crystal	system	theory	remark	result
ZrO2:Ga (6.25 cat%) in the monoclinic P21/c phase with compensating V_O on 1.56% of sites	Zr30Ga2O63 SQS supercell, one configuration, matched to the polar phase's (001) plane at -2% biaxial strain, own lowest-energy orientation	r²SCAN+rVV10	-	average Born effective charge of Ga 3.52 e; average Born effective charge of Zr 5.28 e; average Born effective charge of O -2.62 e
Sr and Hf co-doped wurtzite GaN (12.5% and 12.5% of cation sites, respectively)	fully relaxed, single Ga36Sr6Hf6N48 SQS	r²SCAN+rVV10	-	average Born effective charge of Ga perpendicular to the c axis 2.72 e; Z*_33(Ga), mean, with axis 3 along c 2.81 e; average Born effective charge of Hf perpendicular to the c axis 3.48 e; Z*_33(Hf), mean, with axis 3 along c 3.88 e; average Born effective charge of Sr perpendicular to the c axis 2.30 e; Z*_33(Sr), mean, with axis 3 along c 2.33 e
wurtzite GaN alloyed with Sc at 8.33% of the cation sites	(0001) film, +3% epitaxial strain, one Ga44Sc4N48 SQS supercell	r²SCAN+rVV10	-	average Born effective charge of Ga perpendicular to the c axis 2.70 e; Z*_33(Ga), mean, with axis 3 along c 2.80 e; average Born effective charge of Sc perpendicular to the c axis 2.93 e; Z*_33(Sc), mean, with axis 3 along c 3.41 e; average Born effective charge of N perpendicular to the c axis -2.72 e; Z*_33(N), mean, with axis 3 along c -2.85 e
Ca and Sn co-doped wurtzite GaN (12.5% and 12.5% of cation sites, respectively)	fully relaxed, single Ga36Ca6Sn6N48 SQS	r²SCAN+rVV10	-	average Born effective charge of Ga perpendicular to the c axis 2.69 e; Z*_33(Ga), mean, with axis 3 along c 2.78 e; average Born effective charge of Sn perpendicular to the c axis 3.25 e; Z*_33(Sn), mean, with axis 3 along c 3.41 e; average Born effective charge of Ca perpendicular to the c axis 2.13 e; Z*_33(Ca), mean, with axis 3 along c 2.22 e
Mg and W co-doped wurtzite GaN (25% and 8.33% of cation sites, respectively)	fully relaxed, single Ga32Mg12W4N48 SQS	r²SCAN+rVV10	-	average Born effective charge of Ga perpendicular to the c axis 2.71 e; Z*_33(Ga), mean, with axis 3 along c 2.83 e; average Born effective charge of W perpendicular to the c axis 3.31 e; Z*_33(W), mean, with axis 3 along c 4.02 e; average Born effective charge of Mg perpendicular to the c axis 1.92 e; Z*_33(Mg), mean, with axis 3 along c 2.05 e
wurtzite GaN alloyed with Y at 4.17% of the cation sites	fully relaxed, single Ga46Y2N48 SQS	r²SCAN+rVV10	-	average Born effective charge of Ga perpendicular to the c axis 2.64 e; Z*_33(Ga), mean, with axis 3 along c 2.77 e; average Born effective charge of Y perpendicular to the c axis 3.22 e; Z*_33(Y), mean, with axis 3 along c 3.46 e; average Born effective charge of N perpendicular to the c axis -2.67 e; Z*_33(N), mean, with axis 3 along c -2.80 e
wurtzite GaN with Er on 33.3% of the cation sites	stress-free, one quasi-random Ga32Er16N48 cell	r²SCAN+rVV10	-	average Born effective charge of Ga perpendicular to the c axis 2.72 e; Z*_33(Ga), mean, with axis 3 along c 2.79 e; average Born effective charge of Er perpendicular to the c axis 3.00 e; Z*_33(Er), mean, with axis 3 along c 3.32 e; average Born effective charge of N perpendicular to the c axis -2.81 e; Z*_33(N), mean, with axis 3 along c -2.97 e
Hf0.5Zr0.5O2:Ga (6.25 cat%) in the monoclinic P21/c phase with compensating V_O on 1.56% of sites	Hf15Zr15Ga2O63 SQS supercell, one configuration, matched to the polar phase's (001) plane at -1% biaxial strain, own lowest-energy orientation	r²SCAN+rVV10	-	average Born effective charge of Ga 3.51 e; average Born effective charge of Hf 5.14 e; average Born effective charge of Zr 5.23 e; average Born effective charge of O -2.58 e
Ga-doped polar orthorhombic Hf0.5Zr0.5O2 (Pca2₁) with Ga on 12.5% of cation sites and charge-compensating vacancies on 3.12% of O sites	(111) film, +2% epitaxial strain, one Hf14Zr14Ga4O62 SQS supercell	r²SCAN+rVV10	the polar phase is strongly distorted	average Born effective charge of Ga 3.41 e; average Born effective charge of Hf 5.15 e; average Born effective charge of Zr 5.24 e; average Born effective charge of O -2.57 e
ZrO2:Ga (12.5 cat%) in the monoclinic P21/c phase with compensating V_O on 3.12% of sites	Zr28Ga4O62 SQS supercell, one configuration, matched to the polar phase's (001) plane at -2% biaxial strain, own lowest-energy orientation	r²SCAN+rVV10	-	average Born effective charge of Ga 3.59 e; average Born effective charge of Zr 5.23 e; average Born effective charge of O -2.59 e
wurtzite GaN with Mg on 25% of the cation sites and Ge on 25% of the cation sites	stress-free, one quasi-random Ga24Mg12Ge12N48 cell	r²SCAN+rVV10	-	average Born effective charge of Ga perpendicular to the c axis 2.65 e; Z*_33(Ga), mean, with axis 3 along c 2.76 e; average Born effective charge of Mg perpendicular to the c axis 1.87 e; Z*_33(Mg), mean, with axis 3 along c 2.00 e; average Born effective charge of Ge perpendicular to the c axis 3.09 e; Z*_33(Ge), mean, with axis 3 along c 3.21 e
wurtzite GaN alloyed with Sc at 8.33% of the cation sites	fully relaxed, single Ga44Sc4N48 SQS	r²SCAN+rVV10	-	average Born effective charge of Ga perpendicular to the c axis 2.65 e; Z*_33(Ga), mean, with axis 3 along c 2.78 e; average Born effective charge of Sc perpendicular to the c axis 2.98 e; Z*_33(Sc), mean, with axis 3 along c 3.25 e; average Born effective charge of N perpendicular to the c axis -2.68 e; Z*_33(N), mean, with axis 3 along c -2.82 e
Ca and Ta co-doped wurtzite GaN (4.17% and 2.08% of cation sites, respectively)	fully relaxed, single Ga45Ca2TaN48 SQS	r²SCAN+rVV10	-	average Born effective charge of Ga perpendicular to the c axis 2.66 e; Z*_33(Ga), mean, with axis 3 along c 2.78 e; average Born effective charge of Ca perpendicular to the c axis 2.16 e; Z*_33(Ca), mean, with axis 3 along c 2.28 e; average Born effective charge of Ta perpendicular to the c axis 3.64 e; Z*_33(Ta), mean, with axis 3 along c 4.32 e
wurtzite GaN with Mg on 8.33% of the cation sites and Ti on 8.33% of the cation sites	(0001) film at 0% biaxial strain, one quasi-random Ga40Mg4Ti4N48 cell	r²SCAN+rVV10	-	average Born effective charge of Ga perpendicular to the c axis 2.67 e; Z*_33(Ga), mean, with axis 3 along c 2.81 e; average Born effective charge of Mg perpendicular to the c axis 1.86 e; Z*_33(Mg), mean, with axis 3 along c 2.12 e; average Born effective charge of Ti perpendicular to the c axis 3.49 e; Z*_33(Ti), mean, with axis 3 along c 3.88 e
wurtzite GaN with compensating vacancies on 2.08% of the cation sites and compensating vacancies on 2.08% of the N sites	stress-free, Ga47N47 cell	r²SCAN+rVV10	-	average Born effective charge of Ga perpendicular to the c axis 2.61 e; Z*_33(Ga), mean, with axis 3 along c 2.74 e; average Born effective charge of N perpendicular to the c axis -2.61 e; Z*_33(N), mean, with axis 3 along c -2.74 e
wurtzite Ga0.75Sc0.25N alloyed with La at 16.7% of the cation sites	fully relaxed, single Ga28Sc12La8N48 SQS	r²SCAN+rVV10	-	average Born effective charge of Ga perpendicular to the c axis 2.74 e; Z*_33(Ga), mean, with axis 3 along c 2.80 e; average Born effective charge of La perpendicular to the c axis 3.89 e; Z*_33(La), mean, with axis 3 along c 4.00 e; average Born effective charge of Sc perpendicular to the c axis 3.11 e; Z*_33(Sc), mean, with axis 3 along c 3.39 e
Mg and Nb co-doped wurtzite GaN (33.3% and 16.7% of cation sites, respectively)	fully relaxed, single Ga24Mg16Nb8N48 SQS	r²SCAN+rVV10	-	average Born effective charge of Ga perpendicular to the c axis 2.78 e; Z*_33(Ga), mean, with axis 3 along c 2.83 e; average Born effective charge of Nb perpendicular to the c axis 4.05 e; Z*_33(Nb), mean, with axis 3 along c 4.40 e; average Born effective charge of Mg perpendicular to the c axis 1.85 e; Z*_33(Mg), mean, with axis 3 along c 2.12 e
Hf0.5Zr0.5O2:Ga (6.25 cat%) in the monoclinic P21/c phase with compensating V_O on 1.56% of sites	fully relaxed, single Hf15Zr15Ga2O63 SQS	r²SCAN+rVV10	-	average Born effective charge of Ga 3.49 e; average Born effective charge of Hf 5.13 e; average Born effective charge of Zr 5.23 e; average Born effective charge of O -2.58 e
Mg and Nb co-doped wurtzite GaN (25% and 12.5% of cation sites, respectively)	fully relaxed, single Ga30Mg12Nb6N48 SQS	r²SCAN+rVV10	-	average Born effective charge of Ga perpendicular to the c axis 2.75 e; Z*_33(Ga), mean, with axis 3 along c 2.80 e; average Born effective charge of Nb perpendicular to the c axis 3.98 e; Z*_33(Nb), mean, with axis 3 along c 4.53 e; average Born effective charge of Mg perpendicular to the c axis 1.86 e; Z*_33(Mg), mean, with axis 3 along c 2.09 e
wurtzite GaN alloyed with B at 8.33% of the cation sites	(0001) film, -3% epitaxial strain, one Ga44B4N48 SQS supercell	r²SCAN+rVV10	-	average Born effective charge of Ga perpendicular to the c axis 2.58 e; Z*_33(Ga), mean, with axis 3 along c 2.75 e; average Born effective charge of B perpendicular to the c axis 2.32 e; Z*_33(B), mean, with axis 3 along c 2.53 e; average Born effective charge of N perpendicular to the c axis -2.56 e; Z*_33(N), mean, with axis 3 along c -2.73 e
Be and Sn co-doped wurtzite GaN (12.5% and 12.5% of cation sites, respectively)	fully relaxed, single Ga36Be6Sn6N48 SQS	r²SCAN+rVV10	-	average Born effective charge of Ga perpendicular to the c axis 2.64 e; Z*_33(Ga), mean, with axis 3 along c 2.78 e; average Born effective charge of Sn perpendicular to the c axis 3.26 e; Z*_33(Sn), mean, with axis 3 along c 3.56 e; average Born effective charge of Be perpendicular to the c axis 1.86 e; Z*_33(Be), mean, with axis 3 along c 1.95 e
Be and Hf co-doped wurtzite GaN (25% and 25% of cation sites, respectively)	fully relaxed, single Ga24Be12Hf12N48 SQS	r²SCAN+rVV10	-	average Born effective charge of Ga perpendicular to the c axis 2.70 e; Z*_33(Ga), mean, with axis 3 along c 2.83 e; average Born effective charge of Be perpendicular to the c axis 1.91 e; Z*_33(Be), mean, with axis 3 along c 1.82 e; average Born effective charge of Hf perpendicular to the c axis 3.68 e; Z*_33(Hf), mean, with axis 3 along c 4.53 e
wurtzite GaN co-doped with Zn on 2.08% of cation sites and O on 2.08% of anion sites	fully relaxed, single Ga47ZnN47O SQS	r²SCAN+rVV10	-	average Born effective charge of Ga perpendicular to the c axis 2.64 e; Z*_33(Ga), mean, with axis 3 along c 2.77 e; average Born effective charge of Zn perpendicular to the c axis 1.89 e; Z*_33(Zn), mean, with axis 3 along c 2.08 e; average Born effective charge of N perpendicular to the c axis -2.62 e; Z*_33(N), mean, with axis 3 along c -2.75 e
wurtzite GaN alloyed with La at 33.3% of the cation sites	(0001) film, +3% epitaxial strain, one Ga32La16N48 SQS supercell	r²SCAN+rVV10	-	average Born effective charge of Ga perpendicular to the c axis 2.76 e; Z*_33(Ga), mean, with axis 3 along c 2.77 e; average Born effective charge of La perpendicular to the c axis 3.84 e; Z*_33(La), mean, with axis 3 along c 4.04 e; average Born effective charge of N perpendicular to the c axis -3.12 e; Z*_33(N), mean, with axis 3 along c -3.20 e
wurtzite-type GaN substituted with calcium on 6.25% of the cation sites and compensating nitrogen vacancies on 2.08% of the nitrogen sites	fully relaxed, single Ga45Ca3N47 SQS	r²SCAN+rVV10	-	average Born effective charge of Ga perpendicular to the c axis 2.62 e; Z*_33(Ga), mean, with axis 3 along c 2.74 e; average Born effective charge of Ca perpendicular to the c axis 2.26 e; Z*_33(Ca), mean, with axis 3 along c 2.40 e; average Born effective charge of N perpendicular to the c axis -2.65 e; Z*_33(N), mean, with axis 3 along c -2.77 e
Mg and Zr co-doped wurtzite GaN (8.33% and 8.33% of cation sites, respectively)	(0001) film, -2% epitaxial strain, one Ga40Mg4Zr4N48 SQS supercell	r²SCAN+rVV10	-	average Born effective charge of Ga perpendicular to the c axis 2.63 e; Z*_33(Ga), mean, with axis 3 along c 2.79 e; average Born effective charge of Mg perpendicular to the c axis 1.87 e; Z*_33(Mg), mean, with axis 3 along c 2.07 e; average Born effective charge of Zr perpendicular to the c axis 3.89 e; Z*_33(Zr), mean, with axis 3 along c 4.17 e
wurtzite GaN with Mg on 25% of the cation sites and Ti on 25% of the cation sites	stress-free, one quasi-random Ga24Mg12Ti12N48 cell	r²SCAN+rVV10	-	average Born effective charge of Ga perpendicular to the c axis 2.77 e; Z*_33(Ga), mean, with axis 3 along c 2.88 e; average Born effective charge of Mg perpendicular to the c axis 1.96 e; Z*_33(Mg), mean, with axis 3 along c 2.10 e; average Born effective charge of Ti perpendicular to the c axis 3.49 e; Z*_33(Ti), mean, with axis 3 along c 3.71 e
wurtzite GaN alloyed with Lu at 16.7% of the cation sites	(0001) film, 0% epitaxial strain, one Ga40Lu8N48 SQS supercell	r²SCAN+rVV10	-	average Born effective charge of Ga perpendicular to the c axis 2.67 e; Z*_33(Ga), mean, with axis 3 along c 2.78 e; average Born effective charge of Lu perpendicular to the c axis 2.84 e; Z*_33(Lu), mean, with axis 3 along c 3.19 e; average Born effective charge of N perpendicular to the c axis -2.70 e; Z*_33(N), mean, with axis 3 along c -2.85 e
scandium-doped wurtzite GaN, 41.7% of cation sites, column-ordered along the c direction	Ga28Sc20N48 supercell, zero stress	r²SCAN+rVV10	-	average Born effective charge of Ga perpendicular to the c axis 2.74 e; Z*_33(Ga), mean, with axis 3 along c 2.76 e; average Born effective charge of Sc perpendicular to the c axis 3.07 e; Z*_33(Sc), mean, with axis 3 along c 3.29 e; average Born effective charge of N perpendicular to the c axis -2.88 e; Z*_33(N), mean, with axis 3 along c -2.98 e
wurtzite GaN with La on 16.7% of the cation sites	(0001) film at 0% biaxial strain, one quasi-random Ga40La8N48 cell	r²SCAN+rVV10	-	average Born effective charge of Ga perpendicular to the c axis 2.69 e; Z*_33(Ga), mean, with axis 3 along c 2.79 e; average Born effective charge of La perpendicular to the c axis 3.88 e; Z*_33(La), mean, with axis 3 along c 4.08 e; average Born effective charge of N perpendicular to the c axis -2.89 e; Z*_33(N), mean, with axis 3 along c -3.00 e
wurtzite GaN alloyed with Y at 8.33% of the cation sites	(0001) film, -2% epitaxial strain, one Ga44Y4N48 SQS supercell	r²SCAN+rVV10	-	average Born effective charge of Ga perpendicular to the c axis 2.62 e; Z*_33(Ga), mean, with axis 3 along c 2.78 e; average Born effective charge of Y perpendicular to the c axis 3.27 e; Z*_33(Y), mean, with axis 3 along c 3.41 e; average Born effective charge of N perpendicular to the c axis -2.68 e; Z*_33(N), mean, with axis 3 along c -2.83 e
wurtzite Ga0.75Sc0.25N alloyed with Gd at 4.17% of the cation sites	fully relaxed, single Ga34Sc12Gd2N48 SQS	r²SCAN+rVV10	-	average Born effective charge of Ga perpendicular to the c axis 2.70 e; Z*_33(Ga), mean, with axis 3 along c 2.78 e; average Born effective charge of Sc perpendicular to the c axis 3.05 e; Z*_33(Sc), mean, with axis 3 along c 3.33 e; average Born effective charge of Gd perpendicular to the c axis 3.22 e; Z*_33(Gd), mean, with axis 3 along c 3.48 e